DFT results

- hafnium-doped Zn2SnO4 (P4122) (Hf on 3.12% of Zn sites, 7.7 × 10²⁰ Hf atoms per cm³), dopants: neutral and periodic, site neighbors: 6 O, lattice: undoped r2SCAN, SOC: off: TASK on r2SCAN geometries (remark: not checked against measurements) dopant scattering potential for electrons (rms matrix element times cell volume, between states 0.63 Å⁻¹ apart and 1.11 eV from the band edge) 72 eV Å³
- heavily sulfur-doped GaAlAs2 (P-4m2) with 6.25% arsenic-site substitution (1.4×10²¹ cm⁻³), atomically ordered alloy, neutral dopants on a regular lattice, r2SCAN cell of the dopant-free crystal, SOC off: DFT (r2SCAN) (remark: not checked against measurements) dopant scattering potential for electrons (rms matrix element times cell volume, between states 1.11 Å⁻¹ apart and 0.00 eV from the band edge) 55 eV Å³
- InGaZnO4 (R3m) with Y on 6.25% of the In sites (7.7×10²⁰ cm⁻³), crystal with Ga and Zn in separate layers, periodic array of neutral dopants, at the undoped r2SCAN lattice, no spin-orbit coupling: DFT (r2SCAN) (remark: not checked against measurements) dopant scattering potential for electrons (rms matrix element times cell volume, between states 0.60 Å⁻¹ apart and 1.09 eV from the band edge) 38 eV Å³
- InAs (F-43m) with Sb on 6.25% of the As sites (1.1×10²¹ cm⁻³), periodic array of neutral dopants, at the undoped r2SCAN+rVV10 lattice, no spin-orbit coupling: DFT (r2SCAN) (remark: not checked against measurements) dopant scattering potential for electrons (rms matrix element times cell volume, between states 1.03 Å⁻¹ apart and 1.19 eV from the band edge) 48 eV Å³
- MgZnO2 in space group Pmc2₁ doped to 2.6×10²¹ cm⁻³ with Si on the Mg sublattice (12.5% of sites), atomically ordered alloy, neutral dopants on a regular lattice, r2SCAN cell of the dopant-free crystal, SOC off: DFT (r2SCAN) (remark: not checked against measurements) dopant scattering potential for electrons (rms matrix element times cell volume, between states 0.96 Å⁻¹ apart and 1.88 eV from the band edge) 34 eV Å³
- Sn-doped GaSb (F-43m, 6.25% of Ga sites substituted, 1.1×10²¹ cm⁻³), periodically arranged neutral impurities, cell dimensions from r2SCAN+rVV10 for the undoped crystal, no spin-orbit interaction: DFT (r2SCAN) (remark: not checked against measurements) dopant scattering potential for electrons (rms matrix element times cell volume, between states 1.03 Å⁻¹ apart and 0.17 eV from the band edge) 48 eV Å³
- heavily I-doped In2O3 (Ia-3) with 2.08% substitution on the O sublattice (9.5×10²⁰ cm⁻³), periodic neutral impurities, r2SCAN lattice of the undoped host, spin-orbit coupling neglected: HSE06 on r2SCAN geometries (remark: not checked against measurements) dopant scattering potential for electrons (rms matrix element times cell volume, between states 0.62 Å⁻¹ apart and 1.21 eV from the band edge) 35 eV Å³